Computed values

1. adsorbed HI on Al-terminated Al3Ta(110): rev-vdW-DF2 (remark: some starts fell apart, so it may be short-lived) I-H bond length of the adsorbed species 1.65 Å